* PtSb2Y5 (Pnma, orthorhombic): r²SCAN+rVV10 saturation magnetic polarisation J_s 0.058 T, spin polarization at the Fermi level 24 %